{"compound": "C22H18CuN10O14S4", "space_group": "No. 2", "method": "r2SCAN+rVV10", "spin splitting between the valence band edges [eV]": 0.00, "fully spin-polarised energy range at the bottom of the conduction band [eV]": 0.24}
{"compound": "Zn5Ga2Al2", "space_group": "No. 74", "method": "r2SCAN", "imaginary part of the dielectric constant due to interband transitions at 0.5 eV": 176, "imaginary part of the dielectric constant due to interband transitions at 0.75 eV": 126, "imaginary part of the dielectric constant due to interband transitions at 1 eV": 80, "imaginary part of the dielectric constant due to interband transitions at 1.25 eV": 68, "imaginary part of the dielectric constant due to interband transitions at 1.5 eV": 60, "imaginary part of the dielectric constant due to interband transitions at 2 eV": 32}